Task: estimate the PBEsol+D3(BJ) result for Li2CuBiS4 (I-42m) (remark: doubtful: it includes the strain energy of another functional's geometry).
Answer: enthalpy of formation -0.62 eV atom⁻¹

Q: What does MACE-MPA-0 (machine-learned potential) give for rutile RuO₂ (shear strain of +6.75% between the [100] and [001] directions)?
A: The total energy per atom referenced to zero strain is 12.88 meV per atom and the shear component of the stress tensor is 5.522 GPa.

Q: What does WC give for Ga₅NiTaTi (P4/mmm)?
A: The total magnetic moment per atom is 0.10 Bohr magnetons per atom.

Q: What does HISS give for Zn₆NbZr (Amm2)?
A: The calculated bandgap energy is 0.00 eV.

Q: What does BEEF-vdW give for La6PAs5 (C2/m)?
A: The V/N is 29.7 A^3/atom.

Task: estimate the HSE06 result for Al₂Ga₃P₄Sb (Imm2) (ε_biax = +3% in the (001) plane).
Answer: calculated bandgap energy 1.46 eV

Q: What does r2SCAN give for SiSn (P-4m2)?
A: The mass density is 4.516 g/cm³, the average nearest-neighbor distance ⟨dNN⟩ is 2.545 angstrom, the unit cell dimension a is 4.220 angstrom, the lattice constant c is 12.12 angstrom and the mean bond length between the Sn site and its 4 nearest neighbours is 2.679 angstrom.

Q: What does rigid-ion Morse (force field) give for Sc₂GeO₅ (C2/c) (+2% [010] uniaxial strain)?
A: The total energy per atom referenced to zero strain is 2.892 meV per atom and the stress along the uniaxial loading direction (positive for tension) is 3.618 GPa.

Q: What does LDA give for Al₂SrBa₂As₄ (C2/m) (remark: doubtful: it includes the strain energy of another functional's geometry)?
A: The enthalpy of formation is -0.98 eV atom⁻¹.

Q: What does HSE06 give for RuCoFeGe (P3m1) (ordered P3m1 structure with 33% unlike-atom pairs) (remark: doubtful: it includes the strain energy of another functional's geometry)?
A: The enthalpy of formation is -0.40 eV atom⁻¹.

Q: What does TPSSh give for Zn₂BaAs₂ (P-3m1) (ε_biax = +1% in the (0001) plane)?
A: The calculated minimum direct band gap is 0.823 eV and the median energy of optical excitations is 3.886 eV.

Task: estimate the r2SCAN result for PbMg₆O₈ (Fm-3m).
Answer: Voigt–Reuss–Hill shear modulus 92.06 GPa, aggregate Young's modulus Y (VRH) 224.8 GPa, elastic stiffness coefficient c11 220.0 GPa, elastic stiffness coefficient c12 91.43 GPa and elastic stiffness coefficient c44 117.1 GPa

Task: estimate the MACE-MPA-0 (machine-learned potential) result for In₂CO (R-3m).
Answer: bulk modulus B 115 GPa

Q: What does HSE06 give for zinc-blende FeN?
A: The calculated bandgap energy is 0.00 eV.

Task: estimate the r2SCAN result for Ta6PdPt (Pm-3).
Answer: unit cell dimension a 5.169 angstrom, mass density 16.68 g/cm³, average nearest-neighbor distance ⟨dNN⟩ 2.658 angstrom, d_min(Pt–first shell) 2.889 angstrom and distance from Pt to its farthest first-shell neighbor 2.889 angstrom

Task: estimate the MACE-MPA-0 (machine-learned potential) result for PtW₃ (Pm-3n).
Answer: bulk modulus B 371 GPa

Task: estimate the PBEsol result for C40 TaSi₂ ((0001) biaxial strain, ε∥ = +1.5%, ε⊥ = 0).
Answer: near-Fermi-level density of states (DOS, window half-width ≈ 0.2 eV) 0.358 states/eV per atom, total energy per atom referenced to zero strain 8.950 meV per atom and mean in-plane stress (negative in compression) 6.511 GPa

Q: What does r2SCAN give for Hf2ZnAl (Pmmm)?
A: The V/N is 18.2 A^3/atom.

Task: estimate the PET-OMat-S (machine-learned potential) result for Pd₁₀VNb (C2/m).
Answer: V/N 15.3 A^3/atom

Q: What does PBEsol give for Fe3Co4Si (I4/mmm)?
A: The V/N is 10.8 A^3/atom.

Q: What does PBEsol give for ScSbY₂O₆ (R3)?
A: The directionally averaged hole effective mass (harmonic mean) is 3.982 m0.

Task: estimate the RS-DDH result for Cd2Ge3O8 (C2/m).
Answer: calculated bandgap energy 4.14 eV

Q: What does PBEsol give for PtCoFe₂La₂B₄ (C222) (+1.5% [001] uniaxial strain)?
A: The near-Fermi-level density of states (DOS, window half-width ≈ 0.2 eV) is 0.490 states/eV per atom, the total energy per atom referenced to zero strain is 2.771 meV per atom and the stress along the uniaxial loading direction (positive for tension) is 4.338 GPa.

Task: estimate the rev-vdW-DF2 result for V₂ZnS₆ (C2/m) (remark: doubtful).
Answer: near-Fermi-level density of states (DOS, window half-width ≈ 0.2 eV) 0.523 states/eV per atom

Task: estimate the HSE06 result for Re2MoTe6 (P-6m2).
Answer: calculated bandgap energy 0.00 eV

Q: What does r2SCAN give for AlN (Fm-3m) (-2% [110] uniaxial strain)?
A: The directionally averaged hole effective mass (harmonic mean) is 0.587 m0, the total energy per atom referenced to zero strain is 6.547 meV per atom and the stress along the uniaxial loading direction (positive for tension) is -12.74 GPa.

Task: estimate the optB86b-vdW result for GaMnPd₂ (Fm-3m) (under an applied pressure of 10 GPa).
Answer: V/N 13.7 A^3/atom

Task: estimate the PET-OMat-S (machine-learned potential) result for TiNbNi2Al4 (Pmm2).
Answer: V/N 14.6 A^3/atom

Q: What does HSE06 give for VMnInF₆ (P-31c)?
A: The total magnetic moment per atom is 0.78 Bohr magnetons per atom.

Q: What does PET-MAD-S 1.6 (machine-learned potential) give for Mo₃NbHf₂ (R-3m) (ε_biax = +1% in the (0001) plane)?
A: The V/N is 18.6 A^3/atom.

Task: estimate the PBEsol result for Co₂NbSi (Fm-3m).
Answer: enthalpy of formation -0.42 eV atom⁻¹

Task: estimate the MS0 result for CaCo2Ge2 (I4/mmm) (on the lattice of GdCo2Ge2).
Answer: near-Fermi-level density of states (DOS, window half-width ≈ 0.4 eV) 0.360 states/eV per atom